Simulation summary

Mg2Pd5InSi2 (No. 127) by r²SCAN -> reflectance (450 nm) 49 %, reflectance (550 nm) 54 %, reflectance (633 nm) 51 %, reflectance (650 nm) 53 %